DFT results

Q: What does rev-vdW-DF2 give for the band of the bend of OH bonded to La and Si (mixed with the antisymmetric Si-O stretch of O bonded to La and two Si; the highest in wavenumber of 3 such; one mode per cell) at the reacting site after the step La-O-H* + HfCl4 → La-O-HfCl3* + HCl (earlier: LaCp3 binds at O-H and loses Cp as CpH, then H2O replaces the grafted group's Cp with OH, releasing CpH (twice)) on (101) surface of α-cristobalite SiO2 with 4.9 Q³ silanols/nm² (cell covering 1.6 square nanometres) (remark: such values missed their lab check in r2SCAN+rVV10; the product may have lower forms)?
A: The harmonic wavenumber is 998 cm-1.

Task: estimate the PBEsol on HSE06 geometries result for the (Sr_{Hf} + F_{O}) complex in orthorhombic HfO2 (space group Pca2_1, #29) (charge 0, spin 1/2, on the O site with 3 Hf at a mean 2.10 Å, about C1 symmetry, nucleus: Hf with 7 O at 2.01 to 2.33 Å, 2.08 Å from the atom with the most spin) (remark: this charge is never the stable one; the electron may be partly the host's own).
Answer: net spin on the atom (in its Voronoi cell) -0.007 electrons